DFT results

Compound, Case, Theory, Remark, Gallium-71 quadrupolar coupling C_Q [MHz]
amorphous GaZnO_x (Ga/Zn = 1/5), "Ga atom (bonded to 5 O; 2.75 Å from the defect) at an O vacancy holding two H (charge +2; as one H on metal and a hydroxyl; the missing O was bonded to 4 Zn; nearest metals Zn at 1.9 Å, Zn at 2.0 Å, Zn at 2.4 Å, Zn at 2.7 Å and Zn at 3.5 Å)", HSE06 on r²SCAN geometries, such values missed their lab check; a learned potential made the glass, 15.3
non-crystalline In–Ga–Zn oxide with [In]:[Ga]:[Zn] = 2:1:1, "Ga atom (bonded to 5 O; 3.44 Å from the defect) at interstitial H (charge -1; as H on metal; nearest metals In at 1.8 Å, In at 2.1 Å, In at 2.8 Å, Ga at 3.1 Å and In at 3.2 Å)", HSE06 on r²SCAN geometries, such values missed their lab check; a learned potential made the glass; usually not the lowest form at this charge, -12.7
non-crystalline In–Ga–Zn oxide with [In]:[Ga]:[Zn] = 5:1:6, "Ga atom (bonded to 5 O; 2.82 Å from the defect) at an O vacancy with one H 2.7 Å away (charge -1; as H on metal; the missing O was bonded to 2 In and 2 Zn; the metals nearest to the vacant site are In at 1.7 Å, Zn at 1.9 Å, In at 2.0 Å, Zn at 2.7 Å and Ga at 3.6 Å)", LAK on r²SCAN geometries, "such values missed their lab check; a learned potential made the glass; it may ionize in a larger cell; metals trap two of the electrons, and in HSE06 such forms are almost never as stable as charge +1", 11.0
Ga2O3 (amorphous), "Ga atom (bonded to 4 O at 1.85 to 1.88 Å), defect-free quenched configuration #6", HSE06 on r²SCAN geometries, such values missed their lab check; a learned potential made the glass, 8.4